When a single gas-phase pair of neutral Pd and Bi atoms (lowest electronic state found, head-on collision, by centre-of-mass energy) is calculated with scalar-relativistic Hartree-Fock (remark: not checked against measurements; lacks spin-orbit coupling, which matters here), the distance of closest approach at 1 eV is 2.223 Å, the distance of closest approach at 3 eV is 2.045 Å, the distance of closest approach at 10 eV is 1.803 Å, the distance of closest approach at 30 eV is 1.560 Å and the distance of closest approach at 100 eV is 1.283 Å.
When a single gas-phase pair of neutral Cr and Mn atoms (lowest electronic state found, head-on collision, by centre-of-mass energy) is calculated with scalar-relativistic PBE0 (remark: not checked against measurements), the distance of closest approach at 1 eV is 1.865 Å, the distance of closest approach at 3 eV is 1.579 Å, the distance of closest approach at 10 eV is 1.278 Å, the distance of closest approach at 30 eV is 1.093 Å, the distance of closest approach at 100 eV is 0.877 Å and the distance of closest approach at 300 eV is 0.688 Å.
When an isolated pair of neutral Li atoms (lowest electronic state found, head-on collision, by centre-of-mass energy) is calculated with scalar-relativistic r2SCAN (remark: not checked against measurements), the distance of closest approach at 1 eV is 1.678 Å, the distance of closest approach at 3 eV is 1.325 Å, the distance of closest approach at 10 eV is 0.854 Å, the distance of closest approach at 30 eV is 0.594 Å, the distance of closest approach at 100 eV is 0.366 Å and the distance of closest approach at 300 eV is 0.1962 Å.
We ran scalar-relativistic LDA on a single gas-phase pair of neutral Cd and Pt atoms (lowest electronic state found, head-on collision, by centre-of-mass energy) (remark: not checked against measurements; lacks spin-orbit coupling, which matters here) and found that its distance of closest approach at 1 eV is 1.956 Å, its distance of closest approach at 3 eV is 1.874 Å, its distance of closest approach at 10 eV is 1.711 Å, its distance of closest approach at 30 eV is 1.503 Å and its distance of closest approach at 100 eV is 1.240 Å.
We ran scalar-relativistic MP2 on an isolated pair of neutral N and Pd atoms (lowest electronic state found, head-on collision, by centre-of-mass energy) (remark: not checked against measurements) and found that its distance of closest approach at 1 eV is 1.408 Å, its distance of closest approach at 3 eV is 1.336 Å, its distance of closest approach at 10 eV is 1.205 Å, its distance of closest approach at 30 eV is 1.032 Å, its distance of closest approach at 100 eV is 0.818 Å and its distance of closest approach at 300 eV is 0.632 Å.
When a single gas-phase pair of neutral O and Pd atoms (lowest electronic state found, head-on collision, by centre-of-mass energy) is calculated with scalar-relativistic r2SCAN (remark: not checked against measurements), the distance of closest approach at 1 eV is 1.407 Å, the distance of closest approach at 3 eV is 1.350 Å, the distance of closest approach at 10 eV is 1.229 Å, the distance of closest approach at 30 eV is 1.062 Å, the distance of closest approach at 100 eV is 0.841 Å and the distance of closest approach at 300 eV is 0.647 Å.
When a single gas-phase pair of neutral Ti and Os atoms (lowest electronic state found, head-on collision, by centre-of-mass energy) is calculated with scalar-relativistic ωB97M-V (remark: not checked against measurements; lacks spin-orbit coupling, which matters here), the distance of closest approach at 1 eV is 1.555 Å, the distance of closest approach at 3 eV is 1.508 Å, the distance of closest approach at 10 eV is 1.402 Å, the distance of closest approach at 30 eV is 1.253 Å and the distance of closest approach at 100 eV is 1.045 Å.
We ran scalar-relativistic PBE0 on a single gas-phase pair of neutral B and Mn atoms (lowest electronic state found, head-on collision, by centre-of-mass energy) (remark: not checked against measurements) and found that its distance of closest approach at 1000 eV is 0.3113 Å and its distance of closest approach at 3000 eV is 0.1898 Å.